V3O5F (Pmn21, no. 31) was studied in r2SCAN+U, where its 3d-projected electron count per V site in the occupied bands equals 3.0, its DOS-weighted average of E − E_VBM over occupied V 3d states equals -3.34 eV, its 2p-projected electron count per O site in the occupied bands equals 4.9, its DOS-weighted average of E − E_VBM over occupied O 2p states equals -4.31 eV, its 2p-projected electron count per F site in the occupied bands equals 5.6 and its DOS-weighted average of E − E_VBM over occupied F 2p states equals -5.87 eV.
Within DFT (r2SCAN), K2BiWO4(PO4) (Ibca, no. 73) is found to have a 5d-projected electron count per W site in the occupied bands of 3.2, a DOS-weighted average of E − E_VBM over occupied W 5d states of -3.64 eV, a 3p-projected electron count per P site in the occupied bands of 1.0, a DOS-weighted average of E − E_VBM over occupied P 3p states of -4.77 eV, a 2p-projected electron count per O site in the occupied bands of 5.0 and a DOS-weighted average of E − E_VBM over occupied O 2p states of -2.31 eV.
FeBr2·4H2O (P21/c, no. 14) was studied in r2SCAN+U+rVV10, where its 3d-projected electron count per Fe site in the occupied bands equals 6.2, its DOS-weighted average of E − E_VBM over occupied Fe 3d states equals -3.18 eV, its 2p-projected electron count per O site in the occupied bands equals 5.0, its DOS-weighted average of E − E_VBM over occupied O 2p states equals -5.76 eV, its 1s-projected electron count per H site in the occupied bands equals 0.4 and its DOS-weighted average of E − E_VBM over occupied H 1s states equals -8.34 eV.
C4H10BaN8O6 (P-1, no. 2) was studied in r2SCAN+rVV10, where its 2p-projected electron count per N site in the occupied bands equals 3.3, its DOS-weighted average of E − E_VBM over occupied N 2p states equals -4.92 eV, its 1s-projected electron count per H site in the occupied bands equals 0.4 and its DOS-weighted average of E − E_VBM over occupied H 1s states equals -7.54 eV.
Tl2TeI2Br4 (I4/m) was studied in r2SCAN+rVV10, where its 5p-projected electron count per I site in the occupied bands equals 5.1, its DOS-weighted average of E − E_VBM over occupied I 5p states equals -1.51 eV, its 4p-projected electron count per Br site in the occupied bands equals 5.3 and its DOS-weighted average of E − E_VBM over occupied Br 4p states equals -1.83 eV.
K2Tl2P2S6 (C2/m, no. 12) was studied in r2SCAN+rVV10, where its 3p-projected electron count per K site in the occupied bands equals 6.0, its DOS-weighted average of E − E_VBM over occupied K 3p states equals -13.22 eV, its 6s-projected electron count per Tl site in the occupied bands equals 1.8, its DOS-weighted average of E − E_VBM over occupied Tl 6s states equals -4.13 eV, its 6p-projected electron count per Tl site in the occupied bands equals 1.0 and its 3p-projected electron count per P site in the occupied bands equals 2.9.
the Mo-Mn-Fe compound MoMnFe2 (F-43m, no. 216) was studied in DFT (r2SCAN), where its 4d-projected electron count per Mo site in the occupied bands equals 5.4, its E_F-referenced center of mass of the occupied Mo 4d partial DOS equals -3.06 eV, its 3d-projected electron count per Mn site in the occupied bands equals 5.8, its E_F-referenced center of mass of the occupied Mn 3d partial DOS equals -2.07 eV, its 3d-projected electron count per Fe site in the occupied bands equals 6.7 and its E_F-referenced center of mass of the occupied Fe 3d partial DOS equals -2.51 eV.
Within r2SCAN+rVV10, C10H8Cl2CoN2 (P-1, no. 2) is found to have a 2p-projected electron count per C site in the occupied bands of 2.6, a DOS-weighted average of E − E_VBM over occupied C 2p states of -5.61 eV, a 3p-projected electron count per Cl site in the occupied bands of 5.6 and a DOS-weighted average of E − E_VBM over occupied Cl 3p states of -2.65 eV.
Within DFT (r2SCAN), ZrCoP (zirconium cobalt phosphide) (P63/mmc, no. 194) is found to have a 4d-projected electron count per Zr site in the occupied bands of 3.1, an E_F-referenced center of mass of the occupied Zr 4d partial DOS of -2.70 eV, a 3d-projected electron count per Co site in the occupied bands of 8.0, an E_F-referenced center of mass of the occupied Co 3d partial DOS of -1.91 eV, a 3p-projected electron count per P site in the occupied bands of 3.8 and an E_F-referenced center of mass of the occupied P 3p partial DOS of -4.63 eV.
Within DFT (r2SCAN), Y8Si3PS4 (R-3m) is found to have a 4d-projected electron count per Y site in the occupied bands of 2.0, a 3p-projected electron count per Si site in the occupied bands of 3.2, an E_F-referenced center of mass of the occupied Si 3p partial DOS of -1.61 eV, a 3p-projected electron count per P site in the occupied bands of 4.0, an E_F-referenced center of mass of the occupied P 3p partial DOS of -2.94 eV and a 3p-projected electron count per S site in the occupied bands of 4.7.
Within DFT (r2SCAN), VW2B4 (vanadium tungsten boride) (Immm, no. 71) is found to have a 3d-projected electron count per V site in the occupied bands of 3.9, an E_F-referenced center of mass of the occupied V 3d partial DOS of -3.19 eV, a 5d-projected electron count per W site in the occupied bands of 4.9, an E_F-referenced center of mass of the occupied W 5d partial DOS of -4.42 eV, a 2p-projected electron count per B site in the occupied bands of 2.6 and an E_F-referenced center of mass of the occupied B 2p partial DOS of -6.29 eV.
YbCrPoO6 (P-31c, no. 163) was studied in DFT (r2SCAN), where its 6p-projected electron count per Po site in the occupied bands equals 1.4, its DOS-weighted average of E − E_VBM over occupied Po 6p states equals -5.87 eV, its 2p-projected electron count per O site in the occupied bands equals 4.9 and its DOS-weighted average of E − E_VBM over occupied O 2p states equals -3.41 eV.